DFT results

formula; space group; system; theory; surface energy [J m⁻²]
MgPtO3; R-3, #148; (0001) facet; r²SCAN; 0.9
Fe8Pt; I4/mmm, #139; (103) facet; r²SCAN; 2.3
Cs3AuPb4; Pmmn, #59; (100) facet; r²SCAN; 0.2
C6F8; P21/c, #14; (10-2) facet; r2SCAN+D4; 0.1